DFT results

Compound & Space group & System & Method & Remark & Result \\
\hline
3C-silicon carbide & - & point defect In_C, q = +1, 2 unpaired spins, without phonon-carrier scattering & HSE06 (partly with r2SCAN force constants) + T-matrix and Boltzmann transport & the same calculation in r2SCAN missed its lab check on dopants that give free carriers; the defect's scattering is probably a little low; leaves out scattering by the defect's spin or reorientation; may not be converged in the phonon mesh; rough, as it's largely extrapolated to long waves; rough, as its electronic state depends on the k-points & lattice thermal conductivity (LTC) with 1 × 10^21 defects/cm^3 at T = 300 K 41.5 W/(m·K) \\
carbon & Fd-3m, No. 227 & point defect Bi_C, uncharged, spin moment 1 μ_B per defect, 1e20 defects per cm³ & PBEsol (partly with r2SCAN force constants) + T-matrix and Boltzmann transport & the same calculation in r2SCAN missed its lab check; leaves out scattering by the defect's spin or reorientation; from a small supercell, whose images affect the defect strongly & κ_L (300 K, boundary MFP 20 nm) 61.9 W/(m·K); κ_L (300 K, boundary MFP 100 nm) 159 W/(m·K); κ_L (300 K, boundary MFP 1000 nm) 276 W/(m·K) \\
wurtzite aluminum nitride & - & point defect Ru_Al, orientation-averaged, defect charge -2, spin moment 3 μ_B, concentration 1·10²⁰ cm⁻³, neglecting scattering by free electrons and holes & PBEsol (partly with r2SCAN force constants) + T-matrix and Boltzmann transport & the same calculation in r2SCAN missed its lab check on dopants that give free carriers; leaves out scattering by the defect's spin or reorientation & lattice thermal conductivity at 300 K with defect scattering from the mass difference only 140 W/(m·K) \\
zinc-blende GaSb & F-43m & S on Sb's site, charge +1, no free-carrier scattering & PBEsol (partly with r2SCAN force constants) + T-matrix and Boltzmann transport & the same calculation in r2SCAN missed its lab check on dopants that give free carriers; the defect's scattering is probably a little low; the host's gap nearly or wholly closes in this functional & lattice thermal conductivity κ_L (300 K, 1e17 defects/cm³) 29.9 W/(m·K); lattice thermal conductivity at 300 K for a defect concentration of 1 × 10¹⁸ cm⁻³ 29.8 W/(m·K); 300 K lattice thermal conductivity at a defect density of 1E19 cm-3 28.5 W/(m·K); κ_ph (T = 300 K, N_def = 1 × 10²⁰ cm⁻³) 21.4 W/(m·K); lattice thermal conductivity (LTC) with 1 × 10^21 defects/cm^3 at T = 300 K 9.99 W/(m·K) \\
monoclinic hafnium oxide & - & point defect Ni_Hf, orientation-averaged, defect charge -2, spin moment 2 μ_B, concentration 1·10²⁰ cm⁻³, neglecting scattering by free electrons and holes & PBEsol (partly with r2SCAN force constants) + T-matrix and Boltzmann transport & the same calculation in r2SCAN missed its lab check on dopants that give free carriers; the defect's scattering is probably a little low; leaves out scattering by the defect's spin or reorientation; the host's anharmonic force constants fit less well than usual & lattice thermal conductivity at 300 K with defect scattering from force-constant changes only 9.80 W/(m·K) \\
wurtzite zinc oxide & - & point defect Mn_Zn, neutral defect with 5 unpaired electrons, concentration 1 × 10²⁰ cm⁻³, directionally averaged & r2SCAN + T-matrix and Boltzmann transport & this method missed its lab check; leaves out scattering by the defect's spin or reorientation & κ_L (300 K, boundary MFP 20 nm) 10.8 W/(m·K); κ_L (300 K, boundary MFP 100 nm) 21.2 W/(m·K); κ_L (300 K, boundary MFP 1000 nm) 34.7 W/(m·K) \\
B1 magnesium oxide & - & point defect Zr_Mg, net charge: +1, unpaired electrons: 1, free-carrier scattering omitted & PBEsol (partly with r2SCAN force constants) + T-matrix and Boltzmann transport & the same calculation in r2SCAN missed its lab check on dopants that give free carriers; the defect's scattering is probably a little low; leaves out scattering by the defect's spin or reorientation; sensitive to a small gap between the defect's levels & lattice thermal conductivity κ_L (300 K, 1e17 defects/cm³) 54.2 W/(m·K); lattice thermal conductivity at 300 K for a defect concentration of 1 × 10¹⁸ cm⁻³ 53.9 W/(m·K); 300 K lattice thermal conductivity at a defect density of 1E19 cm-3 51.3 W/(m·K); κ_ph (T = 300 K, N_def = 1 × 10²⁰ cm⁻³) 38.4 W/(m·K); lattice thermal conductivity (LTC) with 1 × 10^21 defects/cm^3 at T = 300 K 17.4 W/(m·K) \\
indium gallium zinc oxide & R3m, No. 160 & point defect Er_Ga, ordered structure, neutral charge state, defect concentration 1×10²⁰ cm⁻³ & r2SCAN + T-matrix and Boltzmann transport & this method missed its lab check; the real, disordered material conducts heat much less well & phonon thermal conductivity parallel to the c-axis at T = 300 K 15.0 W/(m·K) \\
zinc-blende Ge₀.₅Si₀.₅ & - & point defect Au_Ge, modeled as ordered, charge state q = +1, no phonon scattering by electrons or holes & HSE06 (partly with r2SCAN force constants) + T-matrix and Boltzmann transport & the same calculation in r2SCAN missed its lab check on dopants that give free carriers; rough, as its electronic state depends on the k-points; the real, disordered material conducts heat much less well; rough, as an atom is too loosely held to be harmonic; the force constants are rough & lattice thermal conductivity κ_L (300 K, 1e17 defects/cm³) 126 W/(m·K); lattice thermal conductivity at 300 K for a defect concentration of 1 × 10¹⁸ cm⁻³ 105 W/(m·K); 300 K lattice thermal conductivity at a defect density of 1E19 cm-3 58.8 W/(m·K); κ_ph (T = 300 K, N_def = 1 × 10²⁰ cm⁻³) 16.9 W/(m·K) \\
bixbyite In2O3 & Ia-3 & interstitial Na, charge +1, no free-carrier scattering & HSE06 (partly with r2SCAN force constants) + T-matrix and Boltzmann transport & the same calculation in r2SCAN missed its lab check on dopants that give free carriers; the defect's scattering is probably a little low & lattice thermal conductivity κ_L (300 K, 1e17 defects/cm³) 12.8 W/(m·K); lattice thermal conductivity at 300 K for a defect concentration of 1 × 10¹⁸ cm⁻³ 12.7 W/(m·K); 300 K lattice thermal conductivity at a defect density of 1E19 cm-3 12.6 W/(m·K); κ_ph (T = 300 K, N_def = 1 × 10²⁰ cm⁻³) 11.7 W/(m·K); lattice thermal conductivity (LTC) with 1 × 10^21 defects/cm^3 at T = 300 K 8.31 W/(m·K) \\
monoclinic gallium oxide & - & point defect K_Ga, octahedrally coordinated Ga site, charge state -2, 1×10²⁰ defects per cm³, excluding scattering by free carriers, lattice constants a > c > b & r2SCAN + T-matrix and Boltzmann transport & this method missed its lab check on dopants that give free carriers; the defect's scattering is probably a little low & κ_L along a at 300 K 11.2 W/(m·K); b-axis lattice thermal conductivity κ_lat at 300 K 17.4 W/(m·K); κ_lat normal to the ab plane at 300 K 14.5 W/(m·K) \\
zinc telluride & F-43m, No. 216 & point defect Sn_Te, charge -2, defect conc. 1E20 cm-3, w/o free-carrier scattering & r2SCAN + T-matrix and Boltzmann transport & this method missed its lab check on dopants that give free carriers; the change in the bonds probably reaches beyond the atoms calculated & lattice thermal conductivity at 300 K with defect scattering from the mass difference only 18.1 W/(m·K) \\
α-Al2O3 & R-3c & interstitial P, charge -1, no free-carrier scattering, 1e20 defects/cm³ & r2SCAN + T-matrix and Boltzmann transport & this method missed its lab check on dopants that give free carriers; the defect's scattering is probably a little low & phonon thermal conductivity normal to the c-axis at 300 K 24.3 W/(m·K); phonon thermal conductivity parallel to the c-axis at T = 300 K 25.1 W/(m·K) \\
AlSb & F-43m & O on Sb's site, charge +1, O relaxed off the site, no free-carrier scattering, 1e20 defects/cm³ & PBEsol (partly with r2SCAN force constants) + T-matrix and Boltzmann transport & the same calculation in r2SCAN missed its lab check on dopants that give free carriers & lattice thermal conductivity at 300 K with defect scattering from the mass difference only 26.7 W/(m·K) \\
zinc-blende boron phosphide & F-43m, No. 216 & point defect Asᵢ, charge +1, defect conc. 1E20 cm-3, w/o free-carrier scattering & PBEsol (partly with r2SCAN force constants) + T-matrix and Boltzmann transport & the same calculation in r2SCAN missed its lab check on dopants that give free carriers; from a small supercell, whose images affect the defect strongly & lattice thermal conductivity at 300 K with defect scattering from force-constant changes only (defect mass neglected) 158 W/(m·K) \\
c-silicon & - & point defect I_Si, net charge: +2, unpaired electrons: 1, free-carrier scattering omitted & HSE06 (partly with r2SCAN force constants) + T-matrix and Boltzmann transport & the same calculation in r2SCAN missed its lab check on dopants that give free carriers; leaves out scattering by the defect's spin or reorientation; rough, as it's largely extrapolated to long waves; from a small supercell, whose images affect the defect strongly & lattice thermal conductivity (LTC) with 1 × 10^21 defects/cm^3 at T = 300 K 17.9 W/(m·K) \\
zinc-blende aluminum phosphide & F-43m, No. 216 & point defect Ta_Al, charge +2, defect conc. 1E20 cm-3, w/o free-carrier scattering & HSE06 (partly with r2SCAN force constants) + T-matrix and Boltzmann transport & the same calculation in r2SCAN missed its lab check on dopants that give free carriers; the defect's scattering is probably a little low; from a small supercell, whose images affect the defect strongly & κ_L (300 K, boundary MFP 20 nm) 9.36 W/(m·K); κ_L (300 K, boundary MFP 100 nm) 16.2 W/(m·K); κ_L (300 K, boundary MFP 1000 nm) 22.5 W/(m·K) \\
diamond-cubic Ge & Fd-3m & interstitial B, charge -1, no free-carrier scattering & PBEsol (partly with r2SCAN force constants) + T-matrix and Boltzmann transport & the same calculation in r2SCAN missed its lab check on dopants that give free carriers; rough, as its electronic state depends on the k-points; the host's gap nearly or wholly closes in this functional; sensitive to a small gap between the defect's levels & lattice thermal conductivity κ_L (300 K, 1e17 defects/cm³) 49.8 W/(m·K); lattice thermal conductivity at 300 K for a defect concentration of 1 × 10¹⁸ cm⁻³ 48.9 W/(m·K); 300 K lattice thermal conductivity at a defect density of 1E19 cm-3 42.6 W/(m·K); κ_ph (T = 300 K, N_def = 1 × 10²⁰ cm⁻³) 25.4 W/(m·K); lattice thermal conductivity (LTC) with 1 × 10^21 defects/cm^3 at T = 300 K 9.60 W/(m·K) \\
hexagonal gallium nitride & - & point defect Pb_Ga, charge state -1, free-carrier scattering neglected, directionally averaged & HSE06 (partly with r2SCAN force constants) + T-matrix and Boltzmann transport & the same calculation in r2SCAN missed its lab check on dopants that give free carriers; the defect's scattering is probably a little low; rough, as it's largely extrapolated to long waves & lattice thermal conductivity (LTC) with 1 × 10^21 defects/cm^3 at T = 300 K 23.2 W/(m·K) \\
zinc-blende InAs & F-43m & Pb on In's site, charge +1, no free-carrier scattering & PBEsol (partly with r2SCAN force constants) + T-matrix and Boltzmann transport & the same calculation in r2SCAN missed its lab check on dopants that give free carriers; the defect's scattering is probably a little low; the host's gap nearly or wholly closes in this functional & lattice thermal conductivity κ_L (300 K, 1e17 defects/cm³) 20.8 W/(m·K); lattice thermal conductivity at 300 K for a defect concentration of 1 × 10¹⁸ cm⁻³ 20.7 W/(m·K); 300 K lattice thermal conductivity at a defect density of 1E19 cm-3 19.7 W/(m·K); κ_ph (T = 300 K, N_def = 1 × 10²⁰ cm⁻³) 15.0 W/(m·K); lattice thermal conductivity (LTC) with 1 × 10^21 defects/cm^3 at T = 300 K 7.79 W/(m·K) \\
β-silicon nitride & - & point defect Rh_Si, defects of charge +1 at 1×10²⁰ cm⁻³, no scattering by free electrons or holes, mean over crystal directions & r2SCAN + T-matrix and Boltzmann transport & this method missed its lab check on dopants that give free carriers; the defect's scattering is probably a little low; may not be converged in the phonon mesh; this method makes the pure crystal's conductivity far too high & κ_L (300 K, boundary MFP 20 nm) 16.3 W/(m·K); κ_L (300 K, boundary MFP 100 nm) 27.4 W/(m·K); κ_L (300 K, boundary MFP 1000 nm) 39.9 W/(m·K) \\
zinc-blende ZnSe & F-43m & As on Zn's site, charge +1, no free-carrier scattering, 1e20 defects/cm³ & PBEsol (partly with r2SCAN force constants) + T-matrix and Boltzmann transport & the same calculation in r2SCAN missed its lab check on dopants that give free carriers; the defect's scattering is probably a little low; from a small supercell, whose images affect the defect strongly & lattice thermal conductivity at 300 K with defect scattering from force-constant changes only 11.1 W/(m·K) \\
argutite (germanium dioxide) & - & point defect W_Ge, q = +1, spin 1/2, defects at 1×10²⁶ m⁻³, phonon-electron scattering omitted, mean over crystal directions & PBEsol (partly with r2SCAN force constants) + T-matrix and Boltzmann transport & the same calculation in r2SCAN missed its lab check on dopants that give free carriers; the defect's scattering is probably a little low; leaves out scattering by the defect's spin or reorientation & lattice thermal conductivity at 300 K with defect scattering from force-constant changes only 42.0 W/(m·K) \\